Simulation summary

ωB97M-V//ωB97X-D3(BJ) gives gaseous NiOBr (name: bromooxonickel) (remark: the doublet is spin-contaminated, so the true gap may differ much) an electronic energy of the doublet relative to the quartet of 0.21 eV.

ωB97M-V//ωB97X-D3(BJ) gives gaseous Mo(NtBu)(NMe2) (name: (tert-butylimido)(dimethylamido)molybdenum) (remark: the doublet is spin-contaminated, so the true gap may differ much) an electronic energy of the doublet relative to the quartet of 0.53 eV.

r2SCAN-D4//ωB97X-D3(BJ) gives gaseous MoO(acac)2⁻ (quartet, anion of: bis(acetylacetonato)oxomolybdenum) (remark: a ground state's spin is unsure) an electronic energy of the doublet relative to the quartet of 0.45 eV.

r2SCAN-D4//ωB97X-D3(BJ) gives gaseous RhI3⁻ (quartet, anion of: rhodium triiodide) (remark: a ground state's spin is unsure) an electronic energy of the doublet relative to the quartet of 0.12 eV.

r2SCAN-D4//ωB97X-D3(BJ) predicts that gaseous WF2⁻ (quartet, anion of: tungsten difluoride) (remark: the doublet is spin-contaminated, so the true gap may differ much; a ground state's spin is unsure) has an electronic energy of the doublet relative to the quartet of -0.04 eV.

B2GP-PLYP-D3(BJ)//ωB97X-D3(BJ) predicts that gaseous MoCpH⁺ (quartet, cation of: (cyclopentadienyl)hydridomolybdenum) has an electronic energy of the doublet relative to the quartet of 0.12 eV.

ωB97M-V//ωB97X-D3(BJ) gives gaseous MoF3Cl⁻ (quartet, anion of: chlorotrifluoromolybdenum) (remark: the doublet is spin-contaminated, so the true gap may differ much) an electronic energy of the doublet relative to the quartet of 0.41 eV.

PBE0-D3(BJ)//ωB97X-D3(BJ) predicts that gaseous Fe(PF3)2⁻ (quartet, anion of: bis(trifluorophosphine)iron) (remark: the doublet is spin-contaminated, so the true gap may differ much) has an electronic energy of the doublet relative to the quartet of 0.41 eV.

B2GP-PLYP-D3(BJ)//ωB97X-D3(BJ) predicts that gaseous NbOBr⁻ (quartet, anion of: bromooxoniobium) (remark: the doublet is spin-contaminated, so the true gap may differ much) has an electronic energy of the doublet relative to the quartet of 0.30 eV.

PBE0-D3(BJ)//ωB97X-D3(BJ) gives gaseous W(OMe)2⁻ (quartet, anion of: dimethoxotungsten) (remark: the ion is at best metastable) an electronic energy of the doublet relative to the quartet of 0.23 eV.

r2SCAN-D4//ωB97X-D3(BJ) gives gaseous MoBr4⁻ (quartet, anion of: molybdenum tetrabromide) (remark: the doublet is spin-contaminated, so the true gap may differ much) an electronic energy of the doublet relative to the quartet of 0.50 eV.

B2GP-PLYP-D3(BJ)//ωB97X-D3(BJ) predicts that gaseous WOBr (name: bromooxotungsten) (remark: the doublet is spin-contaminated, so the true gap may differ much) has an electronic energy of the doublet relative to the quartet of 0.47 eV.

r2SCAN-D4//ωB97X-D3(BJ) gives gaseous CoOBr2 (name: dibromooxocobalt) (remark: the doublet is spin-contaminated, so the true gap may differ much) an electronic energy of the doublet relative to the quartet of 0.72 eV.

r2SCAN-D4//ωB97X-D3(BJ) predicts that gaseous RhCl2 (name: rhodium dichloride) (remark: the doublet is spin-contaminated, so the true gap may differ much) has an electronic energy of the doublet relative to the quartet of 0.25 eV.

B2GP-PLYP-D3(BJ)//ωB97X-D3(BJ) gives gaseous MoMeF3⁻ (quartet, anion of: trifluoro(methyl)molybdenum) an electronic energy of the doublet relative to the quartet of 0.36 eV.

r2SCAN-D4//ωB97X-D3(BJ) predicts that gaseous CoI(CO)⁺ (quartet, cation of: carbonyliodocobalt) (remark: the doublet is spin-contaminated, so the true gap may differ much; a ground state's spin is unsure) has an electronic energy of the doublet relative to the quartet of 0.32 eV.